Computed values

When SnGeSi4 (space group P3m1, trigonal) (uniaxial [0001] strain of +1.6%) is calculated with LDA, the density of states N(E) averaged over approximately EF ± 0.4 eV is 0.094 states/eV per atom, the strain energy is 2.766 meV/atom and the σ_uniaxial (tensile > 0) is 2.471 GPa. We ran HISS on Ti4N (space group Pm-3m) and found that its density of states N(E) averaged over approximately EF ± 0.4 eV is 0.675 states/eV per atom. When ScRh2Si2 (space group Fmmm, orthorhombic) is calculated with r²SCAN, the density of states N(E) averaged over approximately EF ± 0.4 eV is 0.404 states/eV per atom. When FePtNi10 (space group C2/m, monoclinic) (uniaxial [010] strain of -2.4%) is calculated with PBEsol+SOC, the density of states N(E) averaged over approximately EF ± 0.4 eV is 1.313 states/eV per atom, the largest on-site spin moment is 2.910 μB and the magnitude of the largest atomic orbital magnetic moment is 0.094 μB. We ran PBEsol on Hf5VPd4 (space group Cmmm, orthorhombic) and found that its density of states N(E) averaged over approximately EF ± 0.4 eV is 0.855 states/eV per atom, its spin polarization near the Fermi level is -6.70 %, its shear modulus (VRH average) is 56.65 GPa, its Young's modulus (Voigt–Reuss–Hill average) is 149.8 GPa, its largest normal-mode wavenumber at the simulation cell's Brillouin-zone center is 206.6 cm^-1 and its largest on-site spin moment is 1.587 μB. We ran rev-vdW-DF2 on TiIrRh2 (space group P4/mmm, tetragonal) and found that its density of states N(E) averaged over approximately EF ± 0.4 eV is 0.835 states/eV per atom. When LaCo2SbAs (space group Fmm2, orthorhombic) is calculated with PBEsol+SOC, the density of states N(E) averaged over approximately EF ± 0.4 eV is 0.716 states/eV per atom, the largest on-site spin moment is 0.831 μB and the magnitude of the largest atomic orbital magnetic moment is 0.063 μB. We ran r²SCAN on Li3Rh6Si2Ge (space group Immm, orthorhombic) and found that its density of states N(E) averaged over approximately EF ± 0.4 eV is 0.241 states/eV per atom, its largest normal-mode wavenumber at the simulation cell's Brillouin-zone center is 495.1 cm^-1 and its E_mix (ref. LiRh2Ge and LiRh2Si, both Fm-3m) is 2.280 meV/atom. When Nb5Sn (space group P2/m) is calculated with optB86b-vdW, the density of states N(E) averaged over approximately EF ± 0.4 eV is 0.865 states/eV per atom. We ran PBEsol on TiAl5 (space group R-3c, rhombohedral) and found that its density of states N(E) averaged over approximately EF ± 0.4 eV is 0.612 states/eV per atom. When Sr4InGa5Si2 (space group Imm2) (on the lattice of Ba4InGa5Si2) is calculated with HSE06, the density of states N(E) averaged over approximately EF ± 0.4 eV is 0.299 states/eV per atom. When In6PN4Sb (space group P3m1, trigonal) is calculated with MS1, the density of states N(E) averaged over approximately EF ± 0.4 eV is 0.149 states/eV per atom.